Computed values

Compound, Space group, System, Functional, Remark, Result
H-decorated Σ5 (210)[001] symmetric tilt grain boundary in bcc Mo, -, 1.13 solute atoms/nm², r2SCAN, this method missed its lab check, "segregation energy at the most favorable segregation site, referenced to the lowest-energy bulk Mo site (negative means segregation is favorable) -0.89 eV"
the aqueous cleavage of the Si-N bond of Si(OH)3-NHSiH3 (a cluster model of silicon nitride) by H2O2 (keeping its O-O bond), -, "3 further explicit waters, etchant at 1 mol/L, associative path", B3LYP-D4/C-PCM, this method missed its lab check; ωB97M-V's Si-N barriers are far below those from measured etch rates, free energy difference at 25 °C between the two points that fix the ωB97M-V barrier (upper minus lower) 91.0 kJ/mol
bare (0001) face of ruthenium, -, "reaction [C6H15O3Si]* + MoO2Cl2 → Cl* + [C6H15O3Si]MoO2Cl* at a full inhibitor layer of trimethoxy(propyl)silane (bound by Si(nPr)(OMe)3 → SiC6H15O3* + ½ H2; 1.9 per nm²), at a gas pressure of 10 Pa, in a 1.57 nm² simulation cell", transition-state theory on rev-vdW-DF2//r2SCAN+rVV10, "not checked against measurements; from a constrained structure, not a true saddle; the adsorbed precursor is ionized, so this holds only at about one per cell; the top may be a constrained point on the way into the layer; with estimated vibrations", "common logarithm of the forward reaction rate coefficient (per second, from the adsorbed state) at 400 °C 5.8"
Mo on Ru's site in amorphous Ru46W28N26, -, mean over sites, RPBE on r2SCAN geometries, not checked against measurements; a learned potential made the glass; only 2 sites gave a value; sites were chosen for an easy hop of the host's atom, energy barrier for hopping into an adjacent Ru vacancy 0.84 eV
gas-phase abstraction Ir(acac)(cod) + OH → Ir(cyclo[CH2CH2CHCHCH2CHCHCH])(acac) + H2O, -, "acac: acetylacetonate, cod: 1,5-cyclooctadiene", PBE0-D3(BJ)//ωB97X-D3(BJ), the same calculation in ωB97M-V missed its lab check on transition metals' reaction enthalpies, ΔH_r(T = 298 K) -111.2 kJ/mol
3C-SiC, No. 216, Na substitutional on Si (Na_Si), HSE06, -, nearest-neighbor Na-C distance (charge state 0) 2.20 angstrom; off-center displacement of Na (charge state 0) 0.01 angstrom; nearest-neighbor Na-C distance (charge state -1) 2.18 angstrom; off-center displacement of Na (charge state -1) 0.08 angstrom; nearest-neighbor Na-C distance (charge state -2) 2.18 angstrom; off-center displacement of Na (charge state -2) 0.07 angstrom
diamond cubic Si, Fd-3m, "Co on Si's site, charge 0, spin 1/2, about C3v symmetry, nucleus: Co with 4 Si at 2.31 to 2.33 Å, part of the defect and with the most spin", PBEsol on HSE06 geometries, not fully relaxed; another electronic state than HSE06's; may be spin-contaminated, site spin magnetisation (Voronoi-cell integration) 0.529 electrons
"In-Ga-Zn oxide (amorphous, 3:1:2 metal atomic ratio)", -, "O atom (bonded to 2 In and 2 Ga; 3.55 Å from the defect) at an O vacancy (charge +2; the missing O was bonded to 1 In, 1 Ga and 2 Zn; nearest metals Zn at 2.6 Å, Zn at 2.9 Å, Ga at 3.1 Å, In at 3.1 Å and In at 3.4 Å)", r2SCAN, "not checked against measurements; a learned potential made the glass; includes a lasting rearrangement of the glass; without the cell's charged background, about 0.2 eV higher per unit of positive charge; with the core hole its sign may differ", initial-state ΔBE(O 1s) vs. the O mean in the defect-free film -0.02 eV; change in the atom's initial-state O 1s binding energy on introducing the defect -0.20 eV
organosilicate glass (SiCOH) with CH3/Si = 1 (Si22C22O33H66 model), -, "reaction Si-O + HBr → Si-Br + H-O of one molecule with one Si-O bond, at one 1.65 Å bond picked for a low product, with the attacked Si bonded to 3 O and 1 C, and the leaving O to 2 Si at an angle of 128° to the bond, with the molecule beside it, before it reacts", r2SCAN+rVV10, the glass is a bond-switching model, net Bader charge of the silicon atom under attack 3.14 e; net atomic charge of the leaving O from Bader analysis -1.64 e; partial charge (Bader) on the molecule's Br -0.16 e; Bader charge of the transferred hydrogen 0.18 e
O_i in a-In-Ga-Zn-O (In:Ga:Zn = 2:1:1), -, "at a site where it rests at charge 0 as a peroxide ion, with O bonded to Zn at 2.09 Å, Zn at 2.13 Å, In at 2.36 Å, and O bonded to Ga at 1.95 Å, Zn at 2.08 Å, In at 2.36 Å, Fermi level at the conduction band minimum, against ½O2", HISS, "a learned potential made the glass; not checked against measurements, and a related check on crystals missed; one site in one model; includes a lasting rearrangement of the glass", ΔE_f (charge -2) -2.19 eV
rhodium in place of an ruthenium atom in amorphous Ru80P20, -, averaged over sites, PBEsol on r2SCAN geometries, not checked against measurements; a learned potential made the glass, substitution energy relative to bulk Rh and bulk Ru -0.19 eV
wurtzite AlN, No. 186, "B substitutional on Al (B_Al), charge +1, spin 1/2, about Cs symmetry, nucleus: N with 1 B at 1.53 Å and 3 Al at 1.96 to 1.98 Å, 3.21 Å from the atom with the most spin, mean of 2 alike", DD-PBE0 on HSE06 geometries, -, isotropic ¹⁴N hfcc 1.01 MHz; ¹⁴N anisotropic hyperfine constant b (A∥ = a + 2b) 0.98 MHz; ¹⁴N nuclear quadrupole coupling constant -1.27 MHz; site spin magnetisation (Voronoi-cell integration) 0.015 electrons
gas-phase reaction InCl2(NSi2H6) → InCl2 + NSi2H6, -, NSi2H6: disilylamido, r2SCAN-D4//PBE0-D3(BJ), not checked against measurements, bond dissociation enthalpy (BDE) at 298 K 284.1 kJ/mol
breaking of the Si–F bond in Si(OH)3-F by aqueous OH⁻, -, "associative pathway, 3 additional explicit waters, etchant concentration 1 mol/L", ωB97M-V/SMD//B3LYP-D4, this method missed its lab check, "electronic energy of the entrance-channel complex relative to the separated-reactant asymptote -98.4 kJ/mol; ΔE_elec of TS1 (Si–O formation, 2 H transfers) vs. separated reactants -53.9 kJ/mol; adduct-intermediate electronic energy measured from the reactants at infinite separation -107.1 kJ/mol; electronic energy ΔE of the second TS (rupture of the Si–F bond) measured from the separated reactants -94.5 kJ/mol; electronic energy of the product complex relative to the isolated reactants -115.0 kJ/mol"
interstitially incorporated Cu in amorphous SiO2, -, "+2 charge state, Fermi level at the middle of the gap, averaged over supercells using the most stable site in each", r2SCAN, not checked against measurements; a learned potential made the glass, solution energy referenced to bulk Cu 4.97 eV; dissolution energy with respect to a free Cu atom 1.07 eV
interstitial H in amorphous In-Ga oxide (In:Ga = 1:2), -, 180-atom sample no. 1, DD-PBE0 + transition-state theory with r2SCAN prefactors, "a learned potential made the glass; the activation energy is too high, to judge by measurements; the highest saddle's energy is only estimated", "log₁₀ D_eff (cm² s⁻¹) at 100 °C, accounting for trapping in charge state -1, with the Fermi level at the conduction-band minimum -24.0; log₁₀ D_eff (cm² s⁻¹) at 200 °C, accounting for trapping in charge state -1, with the Fermi level at the conduction-band minimum -19.0; log₁₀ D_eff (cm² s⁻¹) at 300 °C, accounting for trapping in charge state -1, with the Fermi level at the conduction-band minimum -15.8; log₁₀ D_eff (cm² s⁻¹) at 400 °C, accounting for trapping in charge state -1, with the Fermi level at the conduction-band minimum -13.5"